Computed values

PET-MAD-S 1.6 (machine-learned potential) gives CaSn2 (P-3m1, trigonal) a K0 of 43 GPa.
DFT-PBEsol gives Y2PtAg (P4/mmm, tetragonal) a K0 of 95 GPa.
DFT-HSE06 gives ZrAgGe2 (P4/nmm, tetragonal) a K0 of 116 GPa.
DFT-PBEsol predicts that LaTi2Si2N (I4/mmm, tetragonal) has a K0 of 118 GPa.
DFT-PBEsol predicts that ordered ZnS0.2Se0.4Te0.4 (R3m, rhombohedral) has a K0 of 59 GPa.
DFT-PBEsol predicts that AlSbAs2 (Cm, monoclinic) has a K0 of 69 GPa.
DFT-PBEsol predicts that BaHfN2 (I-42d, tetragonal) has a K0 of 89 GPa.
DFT-PBEsol predicts that Ta2Pb (Cmcm, orthorhombic) has a K0 of 166 GPa.
PET-OMAD-S (machine-learned potential) predicts that Ga4Bi3Sb (P-43m, cubic) has a K0 of 42 GPa.
MACE-MPA-0 (machine-learned potential) gives TaNbNi (Cmmm, orthorhombic) a K0 of 193 GPa.
DFT-PBEsol gives Pb2F2ClBr (P4mm, tetragonal) a K0 of 49 GPa.
PET-OMAD-S (machine-learned potential) gives SrAgO2 (P4/mmm) a K0 of 99 GPa.
MACE-MPA-0 (machine-learned potential) gives ordered AlAs0.75Sb0.25 (R3m, rhombohedral) a K0 of 72 GPa.
DFT-PBEsol gives Ru3Zn (P4/mmm, tetragonal) a K0 of 256 GPa.
DFT-HSE06 predicts that CuInBi (P63mc) has a K0 of 55 GPa.
DFT (LDA) predicts that Ga2AlP2N (Cm, monoclinic) has a K0 of 115 GPa.
DFT-PBEsol predicts that CaY2Ag2Au (I4mm, tetragonal) has a K0 of 66 GPa.
DFT-PBEsol predicts that Mg3Sc3Cu2 (P-62m, hexagonal) has a K0 of 64 GPa.
PET-OMat-S (machine-learned potential) predicts that HfTiAuCu (P4mm, tetragonal) has a K0 of 133 GPa.
EAM (force field) predicts that Zr2PdCu3Al2 (P3m1, trigonal) has a K0 of 104 GPa.
MACE-MPA-0 (machine-learned potential) predicts that TaNiCu (P-6m2, hexagonal) has a K0 of 187 GPa.
PET-MAD-S 1.6 (machine-learned potential) gives ordered MgS0.2Se0.2Te0.6 (R3m, rhombohedral) a K0 of 41 GPa.
SevenNet-l3i5 (machine-learned potential) gives wurtz-stannite ZnAg2SiS4 a K0 of 59 GPa.
DFT-PBEsol predicts that ordered Sr0.25Ca0.75Hg2 (Cm, monoclinic) has a K0 of 45 GPa.
DFT-PBEsol predicts that K2NaBi (P63/mmc, hexagonal) has a K0 of 14 GPa.
DFT-PBEsol predicts that In3Al3Sb2As4 (P3m1) has a K0 of 56 GPa.
EAM (force field) predicts that TaW2Mo (Immm, orthorhombic) has a K0 of 259 GPa.
DFT-PBEsol predicts that AgCuAl2S4 (I-42m, tetragonal) has a K0 of 84 GPa.
SevenNet-l3i5 (machine-learned potential) predicts that V5Au (Cmmm, orthorhombic) has a K0 of 174 GPa.
Stillinger-Weber (force field) predicts that ordered HgS0.875Se0.125 (P3m1, trigonal) has a K0 of 66 GPa.
MACE-MPA-0 (machine-learned potential) gives SnTaSbO6 (C2, monoclinic) a K0 of 97 GPa.
DFT-r2SCAN predicts that Y3InN (Pm-3m, cubic) has a K0 of 92 GPa.